Calculated properties

[r²SCAN] cubic Ra2CeAmO6 (Fm-3m, #225): electron density-of-states effective mass = 10 m₀, electron effective density of states (Nc) at 300 K = 8.5e+20 cm^-3, splitting between the lowest CB and the next like-spin CB = 0.00 eV, hole effective mass mp* = 9.0 m₀, density of states effective mass of holes = 9.5 m₀, valence-band effective DOS at 300 K = 7.3e+20 cm^-3
[r2SCAN+rVV10] monoclinic Rb2Pa2NpSe6 (C2/m, #12): electron density-of-states effective mass = 1.8 m₀, electron effective density of states (Nc) at 300 K = 6.2e+19 cm^-3, splitting between the lowest CB and the next like-spin CB = 0.10 eV, hole effective mass mp* = 13 m₀, density of states effective mass of holes = 11 m₀, valence-band effective DOS at 300 K = 8.7e+20 cm^-3
[r2SCAN+rVV10] trigonal Cs2Y2Te3Se (P3m1, #156): electron density-of-states effective mass = 1.2 m₀, electron effective density of states (Nc) at 300 K = 3.3e+19 cm^-3, energy difference between the first and second conduction bands = 0.21 eV, hole effective mass mp* = 0.64 m₀, density of states effective mass of holes = 1.6 m₀, valence-band effective DOS at 300 K = 5.1e+19 cm^-3
[r²SCAN] tetragonal TlAlF4 (I4/mcm, #140): electron density-of-states effective mass = 1.3 m₀, electron effective density of states (Nc) at 300 K = 3.7e+19 cm^-3, energy difference between the first and second conduction bands = 0.00 eV, hole effective mass mp* = 1.6 m₀, density of states effective mass of holes = 4.0 m₀, valence-band effective DOS at 300 K = 2e+20 cm^-3
[r²SCAN] AgMgGe2O6 (C2/c): electron density-of-states effective mass = 11 m₀, electron effective density of states (Nc) at 300 K = 9.5e+20 cm^-3, splitting between the lowest CB and the next like-spin CB = 0.00 eV, hole effective mass mp* = 6.5 m₀, density of states effective mass of holes = 11 m₀, valence-band effective DOS at 300 K = 9.4e+20 cm^-3
[r2SCAN+rVV10] monoclinic CsRbAgAs (P2_1/m, #11): electron density-of-states effective mass = 0.50 m₀, electron effective density of states (Nc) at 300 K = 8.8e+18 cm^-3, energy difference between the first and second conduction bands = 0.26 eV, hole effective mass mp* = 2.6 m₀, density of states effective mass of holes = 2.4 m₀, valence-band effective DOS at 300 K = 9.4e+19 cm^-3
[r²SCAN] tetragonal Ra2LaCu2TaO8 (P4/mmm, #123): electron density-of-states effective mass = 1.7 m₀, electron effective density of states (Nc) at 300 K = 5.7e+19 cm^-3, splitting between the lowest CB and the next like-spin CB = 0.02 eV, hole effective mass mp* = 0.63 m₀, density of states effective mass of holes = 3.1 m₀, valence-band effective DOS at 300 K = 1.4e+20 cm^-3
[r²SCAN] cubic K2InPuO6 (Fm-3m, #225): electron density-of-states effective mass = 24 m₀, electron effective density of states (Nc) at 300 K = 2.9e+21 cm^-3, splitting between the lowest CB and the next like-spin CB = 0.00 eV, hole effective mass mp* = 2.9 m₀, density of states effective mass of holes = 5.8 m₀, valence-band effective DOS at 300 K = 3.5e+20 cm^-3
[r²SCAN] BaH2TeO2F4 (Pmn21): electron density-of-states effective mass = 7.7 m₀, electron effective density of states (Nc) at 300 K = 5.3e+20 cm^-3, energy difference between the first and second conduction bands = 0.00 eV, hole effective mass mp* = 19 m₀, density of states effective mass of holes = 26 m₀, valence-band effective DOS at 300 K = 3.3e+21 cm^-3
[r²SCAN] rhombohedral CoSc7Cl12 (R-3, #148): electron density-of-states effective mass = 16 m₀, electron effective density of states (Nc) at 300 K = 1.6e+21 cm^-3, energy difference between the first and second conduction bands = 0.04 eV, hole effective mass mp* = 3.8 m₀, density of states effective mass of holes = 9.0 m₀, valence-band effective DOS at 300 K = 6.8e+20 cm^-3
[r²SCAN] rhombohedral Li2BiPaO6 (R-3, #148): electron density-of-states effective mass = 5.5 m₀, electron effective density of states (Nc) at 300 K = 3.2e+20 cm^-3, energy difference between the first and second conduction bands = 1.20 eV, hole effective mass mp* = 1.3 m₀, density of states effective mass of holes = 3.7 m₀, valence-band effective DOS at 300 K = 1.8e+20 cm^-3
[r²SCAN] monoclinic Th2PuN5 (C2/c, #15): electron density-of-states effective mass = 4.7 m₀, electron effective density of states (Nc) at 300 K = 2.6e+20 cm^-3, splitting between the lowest CB and the next like-spin CB = 0.00 eV, hole effective mass mp* = 1.5 m₀, density of states effective mass of holes = 1.7 m₀, valence-band effective DOS at 300 K = 5.4e+19 cm^-3
[r2SCAN+rVV10] trigonal TlLaSnBr6 (P-31c, #163): electron density-of-states effective mass = 26 m₀, electron effective density of states (Nc) at 300 K = 3.2e+21 cm^-3, energy difference between the first and second conduction bands = 0.00 eV, hole effective mass mp* = 0.99 m₀, density of states effective mass of holes = 0.93 m₀, valence-band effective DOS at 300 K = 2.3e+19 cm^-3
[r²SCAN] orthorhombic AlS (Pnnm, #58): electron density-of-states effective mass = 4.7 m₀, electron effective density of states (Nc) at 300 K = 2.5e+20 cm^-3, energy difference between the first and second conduction bands = 0.00 eV, hole effective mass mp* = 0.98 m₀, density of states effective mass of holes = 1.5 m₀, valence-band effective DOS at 300 K = 4.6e+19 cm^-3
[r²SCAN] Na2Ge3P3 (C2/m): electron density-of-states effective mass = 1.2 m₀, electron effective density of states (Nc) at 300 K = 3.5e+19 cm^-3, energy difference between the first and second conduction bands = 0.22 eV, hole effective mass mp* = 0.65 m₀, density of states effective mass of holes = 2.0 m₀, valence-band effective DOS at 300 K = 6.9e+19 cm^-3
[r²SCAN] cubic UOS (P2_13, #198): electron density-of-states effective mass = 6.5 m₀, electron effective density of states (Nc) at 300 K = 4.2e+20 cm^-3, splitting between the lowest CB and the next like-spin CB = 0.00 eV, separation between the spin-up and spin-down conduction band minima = 0.81 eV, hole effective mass mp* = 7.5 m₀, density of states effective mass of holes = 6.9 m₀
[r2SCAN+U] monoclinic NaVO2 (C2/m, #12): electron density-of-states effective mass = 3.2 m₀, electron effective density of states (Nc) at 300 K = 1.4e+20 cm^-3, splitting between the lowest CB and the next like-spin CB = 1.11 eV, hole effective mass mp* = 3.1 m₀, density of states effective mass of holes = 6.7 m₀, valence-band effective DOS at 300 K = 4.4e+20 cm^-3
[r2SCAN+U] Sr2Fe3Sb(PO4)6 (R3): electron density-of-states effective mass = 9.9 m₀, electron effective density of states (Nc) at 300 K = 7.9e+20 cm^-3, splitting between the lowest CB and the next like-spin CB = 0.01 eV, separation between the spin-up and spin-down conduction band minima = 0.11 eV, hole effective mass mp* = 8.0 m₀, density of states effective mass of holes = 6.2 m₀
[r²SCAN] cubic GaPaF6 (Fm-3m, #225): electron density-of-states effective mass = 43 m₀, electron effective density of states (Nc) at 300 K = 7.1e+21 cm^-3, energy difference between the first and second conduction bands = 0.56 eV, hole effective mass mp* = 2.7 m₀, density of states effective mass of holes = 6.1 m₀, valence-band effective DOS at 300 K = 3.7e+20 cm^-3
[r²SCAN] monoclinic Ba3RhO6 (C2/m, #12): electron density-of-states effective mass = 2.1 m₀, electron effective density of states (Nc) at 300 K = 7.4e+19 cm^-3, splitting between the lowest CB and the next like-spin CB = 0.23 eV, hole effective mass mp* = 2.8 m₀, density of states effective mass of holes = 2.5 m₀, valence-band effective DOS at 300 K = 1e+20 cm^-3
[r2SCAN+rVV10] tetragonal PH4Cl (P4/nmm, #129): electron density-of-states effective mass = 0.79 m₀, electron effective density of states (Nc) at 300 K = 1.7e+19 cm^-3, energy difference between the first and second conduction bands = 0.00 eV, hole effective mass mp* = 2.1 m₀, density of states effective mass of holes = 8.8 m₀, valence-band effective DOS at 300 K = 6.6e+20 cm^-3
[r2SCAN+U] DyCrTeO6 (P-31c): electron density-of-states effective mass = 0.89 m₀, electron effective density of states (Nc) at 300 K = 2.1e+19 cm^-3, splitting between the lowest CB and the next like-spin CB = 0.00 eV, hole effective mass mp* = 4.5 m₀, density of states effective mass of holes = 5.5 m₀, valence-band effective DOS at 300 K = 3.3e+20 cm^-3
[r2SCAN+rVV10] SrSc2Se4 (P2/m): electron density-of-states effective mass = 0.79 m₀, electron effective density of states (Nc) at 300 K = 1.8e+19 cm^-3, energy difference between the first and second conduction bands = 0.90 eV, hole effective mass mp* = 0.49 m₀, density of states effective mass of holes = 0.66 m₀, valence-band effective DOS at 300 K = 1.4e+19 cm^-3
[r2SCAN+rVV10] triclinic C24H30N2O6 (P1, #1): electron density-of-states effective mass = 7.9 m₀, electron effective density of states (Nc) at 300 K = 5.6e+20 cm^-3, energy difference between the first and second conduction bands = 0.55 eV, hole effective mass mp* = 9.5 m₀, density of states effective mass of holes = 6.1 m₀, valence-band effective DOS at 300 K = 3.8e+20 cm^-3